First-principles data

Within one-shot HSE06 on r2SCAN+rVV10 orbitals and geometries, a free-standing (001) film of 6 cation layers cut from polar orthorhombic (Pca21) HfO2 (polar axis c, with 1 × (OH⁻ added on the positive face and H⁺ added on the negative face) per 26 Å² cell) (remark: this method missed its lab check; sensitive to the arrangement of H; the k-mesh can miss a band edge) is found to have an E_vac − E_VBM(bulk) at the positive polar surface of 7.69 eV and an ionisation potential from the bulk valence band maximum at the negatively polarised face of 7.58 eV.

adsorbed Mo(CO)5 on Mo(111) was studied in r2SCAN+rVV10//rev-vdW-DF2 (remark: the same calculation in rev-vdW-DF2 missed its lab check; some starts fell apart, so it may be short-lived), where its formation energy taking Mo(s), CH4(g), H2O(g) and H2(g) as the reference states equals 6.05 eV.

Within r2SCAN+rVV10, tricarbonyl(1,3-cyclohexadiene)ruthenium adsorbed on bare W(110) (coverage 0.88 per nm², intact) (remark: this method missed its lab check; at best metastable, as a reacted form is lower in r2SCAN+rVV10) is found to have a ΔE_ads (negative means binding) of -5.76 eV.

In in place of Al at the 180° domain wall on (10-10) in wurtzite AlN (the zigzag inversion boundary IDB*, charge 0, one defect per 185 Å² of wall) was studied in r2SCAN+rVV10 (remark: not checked against measurements), where its energy of attraction between the defect and the domain wall (negative if they repel) equals 0.010 eV and its absolute value of the defect energy difference between the two domains equals 0.000 eV.